{"compound": "Si vacancy with added 4 H near the interface of pseudomorphic Si0.75Ge0.25 on Si(001)", "system": "3.4 Å into the Si from interface 1", "method": "HISS", "remark": "one site in one model; not checked against measurements", "binding energy (positive if bound) relative to 4 free H atoms (Fermi level at the VBM of Si0.75Ge0.25) [eV]": 12.78, "binding energy (positive if bound) relative to 4 free H atoms (Fermi level at the CBM of Si0.75Ge0.25) [eV]": 12.18}